- GaBO3 in Pnma: r2SCAN nearest-neighbour bond length d(B–O) 1.37 angstrom, nearest-neighbour bond length d(Ga–O) 1.96 angstrom
- Ca6Sb3As in P21/c: r²SCAN+rVV10 shifted to the HSE06 gap principal index of refraction at λ = 589 nm with vibration direction 19° from c 3.77, 589 nm refractive index along an indicatrix axis inclined at 16° to a 4.01, b-axis refractive index at 589 nm 4.13
- RbLuPo2 in #166: HSE06 calculated energy gap 1.76 eV
- Fe2Rh3Al in Cmmm: r2SCAN 3d-projected electron count per Fe site in the occupied bands 6.4, iron 3d band centre (filled states only, Fermi level at zero) -4.07 eV, 4d-projected electron count per Rh site in the occupied bands 8.4, rhodium 4d band centre (filled states only, Fermi level at zero) -3.38 eV, 3p-projected electron count per Al site in the occupied bands 2.3, aluminum 3p band centre (filled states only, Fermi level at zero) -4.42 eV